First-principles data

compound	space group	functional	remark	magnetic moment per atom [μB per atom]
germanium dioxide (GeO$_2$)	I4$_1$/amd, No. 141	r2SCAN meta-GGA	-	0.00
CaB$_2$H$_8$	C2, No. 5	r2SCAN meta-GGA	-	0.00
RbSr$_2$AsI$_2$	P$\bar{3}$m1, No. 164	r2SCAN meta-GGA	-	0.00
LaW2As5	P21	r2SCAN+rVV10	-	0.00
CrGa$_4$Ge	P4/mmm, No. 123	r2SCAN meta-GGA	-	0.00
BaAu2O2	I41/amd	r2SCAN meta-GGA	-	0.00
Ba5TeS4	R-3m	r2SCAN+rVV10	-	0.00
Cr2P	Pnma	DFT (PBEsol)	-	0.00
LiNiPO4	Cc	r2SCAN+U	-	0.00
ScNi$_2$Pd$_4$	Cmmm, No. 65	r2SCAN meta-GGA	the magnetic order is undecided	0.26
Fe$_9$Si	I4$_1$/a, No. 88	r2SCAN meta-GGA	-	2.28
Ge$_3$WN$_6$	P2$_1$, No. 4	r2SCAN meta-GGA	-	0.00
Ca$_4$Ga$_5$As	Pm, No. 6	r2SCAN meta-GGA	-	0.00
Sn$_3$P$_2$	R$\bar{3}$m, No. 166	rev-vdW-DF2	-	0.00
AgPtAuO$_2$	C2/m, No. 12	r2SCAN meta-GGA	-	0.01
MgRu$_2$Se$_5$	Pca2$_1$, No. 29	r2SCAN+rVV10	-	0.00
Na$_3$Mn$_2$P$_3$	P2$_1$/m, No. 11	r2SCAN meta-GGA	-	0.00
CoSnNbO$_6$	P2$_1$2$_1$2, No. 18	r2SCAN+U+rVV10	-	0.00
NaAgFe$_2$S$_4$	I$\bar{4}$, No. 82	r2SCAN meta-GGA	-	0.00
Au$_4$MoO$_4$	P2$_1$/c, No. 14	r2SCAN meta-GGA	-	0.00
AgCu2AsO4	I4/mcm	r2SCAN+rVV10	-	0.00
BiMoO$_4$	P2$_1$/c, No. 14	r2SCAN+rVV10	-	0.01
Cr$_2$SnTe$_5$	P2$_1$/m, No. 11	r2SCAN+rVV10	the magnetic order is undecided	0.00
Li3ScF6	P-3c1	r2SCAN0	-	0.00